Simulation summary

Ba3SrCa4Sn2Si2 (space group Pm) (1 + 1 superlattice) was studied in r2SCAN, where its average bond length from Sn to its 9 closest atoms equals 3.477 Å and its average bond length from Si to its 9 closest atoms equals 3.418 Å.